Calculated properties

tetragonal P4mm PbTiO₃(001) ferroelectric capacitor with Pt(001) electrodes under short-circuit boundary conditions, 25 cation planes thick, ending in PbO, fcc Pt strained to fit the film, abrupt single-domain model, planes counted from the interface that the polarization points away from by r²SCAN+rVV10 (remark: not checked against measurements) => PDOS of cation plane 13 at the Fermi level 6.1e-09 per eV per cation, PDOS of cation plane 14 at the Fermi level 6.3e-09 per eV per cation, PDOS of cation plane 15 at the Fermi level 1.6e-08 per eV per cation, PDOS of cation plane 16 at the Fermi level 7.9e-08 per eV per cation, PDOS of cation plane 17 at the Fermi level 1.8e-07 per eV per cation, PDOS of cation plane 18 at the Fermi level 1.3e-06 per eV per cation
4-cation-layer rutile (P42/mnm) SnO₂(110) slab in vacuum, 2×1 cell, with 2 × (O replaced by 2 F) on each face per 43 Å² cell by r²SCAN+rVV10 (remark: not checked against measurements) => bulk-referenced out-of-plane strain between cation planes 1 and 2 (labeled from the surface, two-face average) -0.2 %, bulk-referenced out-of-plane strain between cation planes 2 and 3 (labeled from the surface, two-face average) 0.0 %
gaseous PtF3⁺, triplet, cation of: platinum trifluoride by PBE0-D3(BJ)//ωB97X-D3(BJ) (remark: a ground state's spin is unsure) => ΔE_elec(singlet − triplet) 0.09 eV
gas-phase dissociative ionization e⁻ + Ta(NtBu)(OH) → Ta(OH) + NtBu⁺ (rearranged) + 2 e⁻ by PBE0-D3(BJ)//ωB97X-D3(BJ) (remark: not checked against measurements) => Eth (thermochemical, 0 K) 12.00 eV
prereaction complex for the insertion MoCl₅(g) + SiF₂(g) → Mo(SiClF₂)Cl₄(g), doublet by ωB97M-V//ωB97X-D3(BJ) (remark: not checked against measurements) => 298 K enthalpy referenced to the isolated reactants -25.7 kJ mol⁻¹
amorphous 5:1:3 indium-gallium-zinc oxide, O atom (bonded to 3 In and 1 Zn at 1.98 to 2.39 Å), defect-free, quenched sample 2 by HSE06 on r²SCAN geometries (remark: such values missed their lab check; a learned potential made the glass) => ¹⁷O quadrupolar coupling constant C_Q 3.13 MHz
single gas-phase pair of neutral Xe and Pt atoms, lowest electronic state found, positive if the Pt end is positive by scalar-relativistic r²SCAN => net electric dipole at a pair distance of 0.9 Å -0.51 D, net electric dipole at a pair distance of 1 Å -1.61 D, net electric dipole at a pair distance of 1.1 Å -1.36 D, net electric dipole at a pair distance of 1.2 Å -0.36 D, net electric dipole at a pair distance of 1.3 Å 0.40 D, net electric dipole at a pair distance of 1.4 Å 0.82 D
O vacancy near the interface of HfO₂/SiO₂ on the (001) surface of Si, 0.5 Å into the amorphous SiO2 from interface 2, the first interface of SiO2 with HfO2, at a site bonded to 2 Hf + 1 Si, Fermi level at the VBM of Si, against O2 molecules by HISS (remark: one site in one model; not checked against measurements) => ΔHf (q = 0) 6.08 eV
gas-phase reaction SnH3(nPr) → SnH4 + propene by ωB97M-V//PBE0-D3(BJ) (remark: not checked against measurements) => ΔH‡_298K for a single step 329.0 kJ mol⁻¹, one-step Gibbs energy of the transition state relative to the reactants at 298 K and 1 bar 329 kJ mol⁻¹, one-step Gibbs energy of the transition state relative to the reactants at 500 K and 1 bar 329 kJ mol⁻¹, one-step Gibbs energy of the transition state relative to the reactants at 700 K and 1 bar 327 kJ mol⁻¹
chlorine-covered germanium (111) surface, reaction H2(g) + Cl* → H* + HCl(g) (exchange with a surface group; the two bonds swap partners) at a surface Ge atom, 1.25 nm² cell by rev-vdW-DF2//r²SCAN+rVV10 (remark: not checked against measurements) => activation energy with respect to the adsorbed reactant 1.95 eV, transition-state energy relative to the separated reactants 1.92 eV, Ea,rev (from adsorbed products) 1.55 eV
gas-phase dissociation chd → C6H7 (SMILES [CH]1C=CC=CC1) + H, parent molecule: 1,3-cyclohexadiene by ωB97M-V//ωB97X-D3(BJ) (remark: not checked against measurements) => bond dissociation energy (BDE) at 0 K 3.15 eV
amorphous 2:2:1 indium-gallium-zinc oxide, O atom (bonded to 1 Ga and 2 Zn at 1.84 to 1.95 Å), defect-free, quenched sample 5 by r2SCAN meta-GGA (remark: such values missed their lab check; a learned potential made the glass; the sign means little, as η is near 1) => ¹⁷O quadrupolar coupling constant C_Q -3.48 MHz, quadrupolar asymmetry 0.95
clean C54-TiSi₂(001), Al atom (in AlCl3; bonded to 3 Cl, and to 2 Si and 2 Ti of the surface) of reacted AlCl3 (inserted into a surface bond), coverage 0.64 per nm² by r²SCAN+rVV10 (remark: the thin slab distorts; the surface is metastable, as it has a lower form; other products may be lower) => length of the shortest aluminum–chlorine bond 2.29 angstrom, d_max(Al–Cl) 2.32 angstrom, distance from Al to the nearest surface Si atom 2.57 angstrom, maximum bond length r_max(Al–Si_surf) 2.65 angstrom, distance from Al to the nearest surface Ti atom 2.89 angstrom, maximum bond length r_max(Al–Ti_surf) 3.04 angstrom
gaseous Nb(NtBu)(OH), name: (tert-butylimido)(hydroxo)niobium by binary-encounter-Bethe (BEB) theory on Hartree-Fock orbitals with an ωB97M-V threshold (remark: not checked against measurements; Hartree-Fock's electronic state may differ from DFT's; a ground state's spin is unsure) => maximum total electron ionization cross section σ_max 19.6 Å², electron kinetic energy at the ionisation cross-section peak (E_peak) 74 eV
B-doped Σ11(332)[11̄0] symmetric tilt grain boundary in bcc Mo, interstitial, 1.07 solute atoms per nm² by r²SCAN + Landauer transport (remark: this method missed its lab check on pure metals' clean boundaries; may not be converged) => excess specific resistance relative to the clean boundary -0.021 fΩ m², resistance–area product (RA) 0.893 fΩ m², mean electron reflectance 51.8 %, ballistic Landauer conductance per unit area 0.5801 ×10¹⁵ S/m²
dangling bond on an N atom bonded to two Si, near the Si₃N₄–Si(001) interface, 1.6 Å into the amorphous Si3N4 from interface 1, total charge 0, reaction: N-H → bare N + H on a nearby anion by r2SCAN meta-GGA (remark: one path at one site in one model; not checked against measurements) => Ea,fwd 1.36 eV, back-reaction barrier, Eb,rev 0.27 eV, ΔE = E_final − E_initial 1.09 eV
β-ZrF₄(100) bearing one additional ZrF₄ unit, reaction Zr* + 4 F* + NH3(g) → ZrF4(NH3)(g) at the added Zr atom (originally bonded to 6 F), 1.54 nm² cell by r²SCAN+rVV10 (remark: not checked against measurements) => energy of the overall reaction per atom removed 0.98 eV
interstitial O in amorphous In-Ga-Zn-O with an In:Ga:Zn atomic ratio of 5:1:6, at a site where it rests at charge 0 as a peroxide ion, with O bonded to In at 2.24 Å, In at 2.31 Å, Zn at 2.42 Å, and O bonded to In at 2.20 Å, In at 2.31 Å, In at 2.35 Å, Fermi level at the conduction band minimum, against ½O2 by r2SCAN meta-GGA (remark: a learned potential made the glass; not checked against measurements, and a related check on crystals missed; one site in one model) => charged-state formation energy (q = 0) 0.08 eV, charged-state formation energy (q = -2) -0.97 eV
Nb substituting for Mo in an isolated 2H-MoS₂ monolayer biaxially stretched by 4% by r²SCAN+rVV10 + SOC (remark: such values missed their lab check) => donor level (+1/0) above Ev -0.26 eV, donor ionization energy (+1/0) 1.14 eV, CTL (+1/0) w.r.t. vacuum -6.16 eV, acceptor ionization energy (0/−1) 0.45 eV, acceptor level (0/−1) below Ec 0.43 eV, CTL (0/-1) w.r.t. vacuum -5.45 eV
Rh(cod)Cp adsorbed on Rh(111) precovered with 5.7 NH per nm², 1.57 nm² cell, cod: 1,5-cyclooctadiene by RPBE//rev-vdW-DF2 (remark: the same calculation in rev-vdW-DF2 missed its lab check on clean surfaces; it binds differently on the clean surface) => adsorption energy penalty vs. the clean surface (positive = weaker binding) 0.09 eV
bare W(110) slab, reaction Hf(MeCp)2Me(OMe) → C14H19HfO* + H* (by C-H scission; Hf(MeCp)2Me(OMe) = methoxo(methyl)bis(methylcyclopentadienyl)hafnium) at a full inhibitor layer of ethanol (bound by EtOH → C2H5O* + ½ H2; 6.7 per nm²), less one molecule per cell,, 1.48 nm² cell, gas at 10 Pa by transition-state theory on optB88-vdW//r²SCAN+rVV10 (remark: not checked against measurements; a product has no bond to the surface, and might desorb; assumes that the H is carried off; the reference layer relaxed to a lower form; with estimated vibrations) => log10(net TOF / s⁻¹) at 150 °C, without competing reactions -19.2, log10(net TOF / s⁻¹) at 250 °C, without competing reactions -16.4, log10(net TOF / s⁻¹) at 350 °C, without competing reactions -14.4
Br atom loss from gaseous HfClBr₃ to form HfClBr₂ by CCSD(T)//ωB97X-D3(BJ) (remark: not checked against measurements) => bond dissociation energy (BDE) at 0 K 4.50 eV
wurtzite GaN co-doped with Ca (4.17% of cation sites) and Ta (2.08% of cation sites), stress-free, one quasi-random Ga45Ca2TaN48 cell, single domain by DFT-LDA (remark: not checked against measurements) => piezoelectric constant e33 0.90 C/m², piezoelectric constant e31 -0.46 C/m², piezoelectric constant e15 -0.32 C/m², effective thin-film piezoelectric coefficient e31,f -0.73 C/m²
gas-phase dissociative electron attachment e⁻ + InMe3(SMe2) → InMe2(SMe2) + CH3⁻ by B2GP-PLYP-D3(BJ)//ωB97X-D3(BJ) (remark: not checked against measurements) => Eth (thermochemical, 0 K) 2.81 eV
monoclinic HfO₂, sulfur incorporated on the oxygen sublattice, on the O site with 3 Hf neighbours at a mean 2.08 Å, net spin 1 μB at charge +5 and 0 μB at charge +4 by r2SCAN meta-GGA (remark: it has rearranged away from the named sites; one charge is never the lowest (negative U); the same atoms are lower as another defect; an unsure charge correction; one charge would lose its carrier to a band; such values missed their lab check) => effective phonon energy ħΩ in charge state +5, along the +5/+4 configuration coordinate 30 meV, reorganization energy in charge state +4, from the optimized geometry of charge state +5 1.19 eV, mean number of phonons emitted (Huang–Rhys factor) on relaxing in charge state +4 from the charge +5 geometry 44, effective phonon energy ħΩ in charge state +4, along the +5/+4 configuration coordinate 22 meV, FWHM at 0 K of the luminescence from electron capture by a centre of charge +5 0.48 eV
elementary step SiClCH₃* → CH₃* + SiCl* on Si-terminated IrSi(011) (b < a < c setting) by rev-vdW-DF2 => r(C···Si) of the scissile bond in the transition structure 2.21 angstrom, absolute value of the transition-state imaginary frequency, frozen slab 227 cm^-1, net adsorbate charge at the transition state from Bader analysis 0.41 e, ZPE difference between transition state and initial state -0.05 eV
Si₄₀O₄₀N₁₈C₁₀H₁₄ model of amorphous SiOCN with 11 at.% hydrogen, one CH4 molecule, at one cell's bottleneck, in a ring of 11 Si, 2 C, 2 N and 7 O atoms, centred 2.29 Å from the nearest atom of the undisturbed glass, closest contact H to H 1.88 Å by r²SCAN+rVV10 (remark: not checked against measurements; the glass is a bond-switching model) => ETS − E_gas for permeation (TS: highest point of the easiest path through the glass, gas: free-gas reference state) 0.32 eV, migration barrier from the lowest-energy site to the highest saddle point on the most favorable path through the glass 0.67 eV, ZPE correction to the permeation barrier 0.11 eV
Ir(111) with one fcc-bound O atom per four top-layer Ir atoms (2×2 periodicity), O atom (in OH; bonded to H, and to 2 Ir of the surface; donating an H bond to O) of reacted H2O2 (split into 2 × OH (on Ir)), coverage 0.98 per nm² by r²SCAN ΔSCF on r²SCAN+rVV10 geometries (remark: not checked against measurements; other products may be lower) => O 1s binding energy shift vs. O bound to H and O in gaseous H₂O₂, after adding the work function of the adsorbate-free surface -5.06 eV, initial-state part of the O 1s shift (relative to O bonded to H and O in gaseous H2O2, after adding the adsorbate-free surface's work function) 0.04 eV, final-state (screening) part of the O 1s shift (relative to O bonded to H and O in gaseous H2O2, after adding the adsorbate-free surface's work function) -5.10 eV
B20 CoSi(001) homojunction at an interfacial C coverage of 7.8 atoms nm⁻², listed from the bottom up, close-packed rows parallel by DFT (PBEsol) (remark: the same calculation in r2SCAN missed its lab check; an idealized interface; a lower structure may exist) => W_sep,min 3.33 J/m²
(0001) face of beta-Si₃N₄ bearing 6.0 NH₂ and 6.0 NH species per square nanometre, C atom (in C2H5Zn; bonded to 3 H and C) of the adsorbed product of the step N-H* + ZnEt2 → N-ZnEt* + C2H6, coverage 0.67 per nm² by r²SCAN ΔSCF on r²SCAN+rVV10 geometries (remark: not checked against measurements; the product may have lower forms) => core-level C 1s binding-energy shift (relative to C bonded to 3 H and C in gaseous ZnEt2) -1.62 eV, initial-state part of the C 1s shift (relative to C bonded to 3 H and C in gaseous ZnEt2) -0.59 eV, final-state (screening) part of the C 1s shift (relative to C bonded to 3 H and C in gaseous ZnEt2) -1.03 eV
Br-adsorbed Cu(111) (θ = 1.5 Br/nm², initially adsorbate-free surface), reaction HBr(g) → Br(surface) + 1/2 H2(g), 0.66 nm² cell by RPBE//r²SCAN+rVV10 (remark: r2SCAN+rVV10 missed its lab check) => mean reaction energy between zero coverage and this coverage -0.85 eV
B-Ta₂O₅ [C2/c, no. 15], palladium in an interstitial position by r²SCAN with HSE06 band edges (remark: a further charge may be stable; a lower state may be missing) => highest stable charge state 4 e, lowest charge state that is stable 0.00 e